First-principles data

A (001)-oriented surface of face-centered cubic Pd (9.8 Å film) was studied in revPBE, where its density of states within about 0.2 eV of the Fermi level equals 2.113 states/eV per atom.
tetragonal YMnSi in P4/nmm, #129 was studied in DFT (PBE), where its density of states within about 0.2 eV of the Fermi level equals 0.742 states/eV per atom, its spin polarisation near the Fermi level equals -42.16 % and its largest spin moment on one atom equals 2.100 μB.